DFT results

Formula  Symmetry  Case  Functional  Electron affinity [eV]
Hg3STe2  Imm2, No. 44  (010) surface, 6.7 Å thick layer  r2SCAN+rVV10  4.25
BaSrZnP2  Cmc21  (010) surface, 8.3 Å film  BLYP  0.62
FeLuO3 orthoferrite  -  (100) surface, 11.0 Å thick layer  HSE12s  3.20
Ag3PTe4  Pmn21, No. 31  (110) surface, 11.3 Å thick layer  BLYP  3.93